Computed values

[DFT-PBE] CdI2-type IrTe2(10-10) surface, 10.2 Å slab: surface energy = 0.68 J/m2
[DFT-PBEsol] rhombohedral Ca2P(10-11) surface (R-3m, rhombohedral), 3.5 Å slab: mean distance to the nearest neighbour = 2.708 Å, distance between the film's outermost nuclei = 0.951 Å, shortest distance between two atoms = 2.708 Å
[DFT-PBE] HfN (P63/mmc), (10-10) surface, 10.8 Å film: density of states within about 0.2 eV of the Fermi level = 0.369 states/eV per atom
[DFT-PBE] MnPtSb (F-43m), (110) surface, 6.6 Å film: mean distance to the nearest neighbour = 2.639 Å, distance between the film's outermost nuclei = 4.785 Å, shortest distance between two atoms = 2.552 Å